Calculated properties

AlB3N4 (space group Imm2)
functional: LDA
calculated band gap: 2.19 eV

I₂Sr (space group #225)
functional: HSE06@PBE
calculated band gap: 4.06 eV

TaNbW2Se8 (space group P-6m2), -1.5% uniaxial strain along [11-20]
functional: r²SCAN+D3(BJ)
volume: 21.1 Å3/atom

GaIMgTe₂ (space group #10)
functional: GGA-PBEsol
⟨d⟩ from the Ga site to its 4 NNs: 2.716 Å

In4AlP3As2 (space group R3m), -0.8% biaxial strain in the (0001) plane
functional: GGA-PBE
strain energy: 1.386 meV per atom
average in-plane normal stress (+ tensile, − compressive): -1.045 GPa

LiAuS2 (space group Pnnm)
functional: GGA-PBEsol
m_e*: 0.80 m_0

ordered Sc₀.₇₅In₀.₂₅N (space group #166), uniaxial strain ∥ [0001]: +1.6%
functional: GGA-PBEsol
calculated minimum direct energy gap: 1.501 eV

N₂VZr (space group #47)
functional: GGA-PBE
ΔH_f: -1.30 eV per atom

Cl₆K₂W (space group #225), biaxially strained by -1% in the (001) plane
functional: r²SCAN
volume: 25.7 Å3/atom

In₃N₇Sc₄ (space group #166), (0001) in-plane biaxial strain of +2%, no out-of-plane cell relaxation
functional: GGA-PBE
mean NN distance: 2.311 Å
shortest In nearest-neighbour distance: 2.360 Å
longest In bond length in the first coordination shell: 2.367 Å

ordered Hf₀.₅Ti₀.₅Mo (space group #10), under 3 GPa
functional: GGA-PBEsol
longest Hf bond length in the first coordination shell: 3.205 Å
change in cell volume: -1.603 %

tetragonal BaO₃Ti, (110) in-plane biaxial strain of +2%, no out-of-plane cell relaxation
functional: BLYP
remark: doubtful: it relaxed to a cell whose proportions differ from the given one's by over 8%
strain energy: 6.874 meV per atom
average in-plane normal stress (+ tensile, − compressive): 3.931 GPa

HfO₈TiV₂ (space group #3), under 4.5 GPa
functional: GGA-PBEsol
unit cell dimension a: 5.353 Å
lattice constant b: 5.367 Å
c: 5.424 Å
density ρ: 5.579 g cm⁻³
mean NN distance: 1.905 Å
shortest V nearest-neighbour distance: 1.870 Å

Zn2PbSn (space group Pm), +2% biaxial strain in the (001) plane
functional: MACE-MPA-0 (machine-learned potential)
remark: doubtful
volume: 23.4 Å3/atom

cubic perovskite CaCsF₃ (space group #221)
functional: r²SCAN
volume: 18.4 Å3/atom

As₂MgRu (space group #160)
functional: GGA-PBE
volume: 23.8 Å3/atom

Ge3Si2C (space group Imm2), +3% uniaxial strain along [001], other dimensions held
functional: SevenNet-0 (machine-learned potential)
strain energy: 5.733 meV per atom
applied uniaxial stress (σ > 0 for tension): 3.374 GPa

ordered WGe₀.₅Si₁.₅ (space group #10), shear strain of +3.38% between the [001] and [010] directions
functional: PBEsol+SOC
calculated band gap: 0.00 eV

CrPCl, sheet, +1% uniaxial strain in its plane, at right angles to a shortest lattice vector
functional: GGA-PBEsol
remark: doubtful
CBM depth below vacuum: 5.39 eV

Hg₃Mg₅S₄Se₄ (space group #160), biaxially strained by +1.5% in the (0001) plane
functional: WC
calculated band gap: 0.20 eV

fcc Ti
functional: CHGNet 0.3.0 (machine-learned potential)
compression modulus: 83 GPa
observed: Ti (P63/mmc): bulk modulus 107.7 GPa (293 K)

WTi3O8 (space group C2/m), +2% biaxial strain in the (001) plane, other dimensions held
functional: GGA-PBEsol
remark: doubtful
strain energy: 12.68 meV per atom
average in-plane normal stress (+ tensile, − compressive): 9.882 GPa

FeNi (space group #221)
functional: WC
remark: doubtful: it includes the strain energy of another functional's geometry
energy per atom referenced to the P4/mmm structure: 166.1 meV per atom

ordered MnS₀.₅Te₀.₅ (space group #11)
functional: GGA-PBE
remark: doubtful
DOS near E_F (about ±0.2 eV): 0.092 states/eV per atom